Computed values

| compound | space group | functional | elastic Debye temperature [K] |
|---|---|---|---|
| Ga₃N₄Y | Pmm2 | r²SCAN | 466.1 |